Computed values

Formula & System & Functional & Remark & Change in energy once the other metal atoms can change sites [eV] \\
\hline
CoF2 (110) & vacancy left by removing a top Co atom (originally bonded to 5 F) and 2 F, 1.25 nm² cell & r2SCAN+rVV10 & not checked against measurements & -0.54 \\